{"formula": "Pt₃SnSb₂", "sg": "Cmcm", "xc": "GGA-PBEsol", "density of states within about 0.4 eV of the Fermi level [states/eV per atom]": 0.437}
{"formula": "Ti3NbCu2", "sg": "P4/mmm", "xc": "BLYP", "formation energy [eV per atom]": -0.04}
{"formula": "YAl₂N₃", "sg": "Amm2", "xc": "HSE", "density [g/cm³]": 4.145, "mean distance to the nearest neighbour [Å]": 1.993, "lattice constant a [Å]": 4.523, "lattice constant b [Å]": 3.469, "lattice constant c [Å]": 18.88, "mean distance from the Y site to its 5 nearest neighbours [Å]": 2.196}
{"formula": "ordered LaAs₀.₅Sb₀.₅", "sg": "Imma", "xc": "PET-OMAD-S (machine-learned potential)", "volume [Å³ per atom]": 31.5}